Fr3Sb (P63/mmc)
functional: r2SCAN+rVV10
mean atoms-in-molecules (AIM) basin volume for Fr: 50.8 Å3
mean atoms-in-molecules (AIM) basin volume for Sb: 70.2 Å3

Y5As4Te (C2/m)
functional: r2SCAN+rVV10
mean atoms-in-molecules (AIM) basin volume for Y: 15.8 Å3
mean atoms-in-molecules (AIM) basin volume for As: 33.9 Å3
mean atoms-in-molecules (AIM) basin volume for Te: 38.3 Å3

InTaRu₂ (P4/mmm)
functional: r2SCAN meta-GGA
mean atoms-in-molecules (AIM) basin volume for Ru: 17.9 Å3
mean atoms-in-molecules (AIM) basin volume for Ta: 13.5 Å3
mean atoms-in-molecules (AIM) basin volume for In: 14.3 Å3

Ga₆Ba₅F₂ (P-3c1)
functional: r2SCAN meta-GGA
mean atoms-in-molecules (AIM) basin volume for Ba: 30.6 Å3
mean atoms-in-molecules (AIM) basin volume for Ga: 32.8 Å3
mean atoms-in-molecules (AIM) basin volume for F: 15.5 Å3

ordered SiSe₀.₅S₁.₅ (Cm)
functional: r2SCAN+rVV10
mean atoms-in-molecules (AIM) basin volume for Si: 6.3 Å3
mean atoms-in-molecules (AIM) basin volume for Se: 37.4 Å3
mean atoms-in-molecules (AIM) basin volume for S: 34.1 Å3

Al₄ZnIr₃Ca₂ (P-4m2)
functional: r2SCAN meta-GGA
mean atoms-in-molecules (AIM) basin volume for Ca: 13.3 Å3
mean atoms-in-molecules (AIM) basin volume for Ir: 35.1 Å3
mean atoms-in-molecules (AIM) basin volume for Zn: 18.6 Å3
mean atoms-in-molecules (AIM) basin volume for Al: 7.8 Å3

PaCuRbS₃ (Cmcm)
functional: r2SCAN+rVV10
mean atoms-in-molecules (AIM) basin volume for Rb: 26.9 Å3
mean atoms-in-molecules (AIM) basin volume for Cu: 13.6 Å3
mean atoms-in-molecules (AIM) basin volume for Pa: 19.8 Å3
mean atoms-in-molecules (AIM) basin volume for S: 29.8 Å3

Ni3Pd2Pt6 (P-1)
functional: r2SCAN meta-GGA
mean atoms-in-molecules (AIM) basin volume for Ni: 10.4 Å3
mean atoms-in-molecules (AIM) basin volume for Pd: 14.1 Å3
mean atoms-in-molecules (AIM) basin volume for Pt: 16.1 Å3

Bi₂OSF₂ (Pmc2₁)
functional: r2SCAN+rVV10
mean atoms-in-molecules (AIM) basin volume for Bi: 19.1 Å3
mean atoms-in-molecules (AIM) basin volume for O: 12.7 Å3
mean atoms-in-molecules (AIM) basin volume for S: 24.0 Å3
mean atoms-in-molecules (AIM) basin volume for F: 13.8 Å3

Cs4PaO5 (I4)
functional: r2SCAN+rVV10
mean atoms-in-molecules (AIM) basin volume for Cs: 33.6 Å3
mean atoms-in-molecules (AIM) basin volume for Pa: 17.9 Å3
mean atoms-in-molecules (AIM) basin volume for O: 17.2 Å3

PuAuTlTe₃ (Cmcm)
functional: r2SCAN+rVV10
mean atoms-in-molecules (AIM) basin volume for Tl: 29.8 Å3
mean atoms-in-molecules (AIM) basin volume for Au: 25.0 Å3
mean atoms-in-molecules (AIM) basin volume for Pu: 21.3 Å3
mean atoms-in-molecules (AIM) basin volume for Te: 36.0 Å3

FeBa₂O₃F (P4/nmm)
functional: r2SCAN+U
mean atoms-in-molecules (AIM) basin volume for Ba: 23.1 Å3
mean atoms-in-molecules (AIM) basin volume for Fe: 8.3 Å3
mean atoms-in-molecules (AIM) basin volume for O: 13.5 Å3
mean atoms-in-molecules (AIM) basin volume for F: 16.2 Å3

IrNb₂Ti₃ (Cmmm)
functional: r2SCAN meta-GGA
mean atoms-in-molecules (AIM) basin volume for Ti: 10.9 Å3
mean atoms-in-molecules (AIM) basin volume for Nb: 20.7 Å3
mean atoms-in-molecules (AIM) basin volume for Ir: 24.1 Å3

W₆Nb₅Ta (Immm)
functional: r2SCAN meta-GGA
mean atoms-in-molecules (AIM) basin volume for Ta: 15.0 Å3
mean atoms-in-molecules (AIM) basin volume for Nb: 14.2 Å3
mean atoms-in-molecules (AIM) basin volume for W: 19.2 Å3

BaPt(AsO4)2 (C2/m)
functional: r2SCAN meta-GGA
mean atoms-in-molecules (AIM) basin volume for Ba: 25.4 Å3
mean atoms-in-molecules (AIM) basin volume for Pt: 12.1 Å3
mean atoms-in-molecules (AIM) basin volume for As: 8.1 Å3
mean atoms-in-molecules (AIM) basin volume for O: 14.8 Å3

ordered Ba₀.₂Sr₀.₈Te (I4/mmm)
functional: r2SCAN+rVV10
mean atoms-in-molecules (AIM) basin volume for Ba: 27.9 Å3
mean atoms-in-molecules (AIM) basin volume for Sr: 21.1 Å3
mean atoms-in-molecules (AIM) basin volume for Te: 54.3 Å3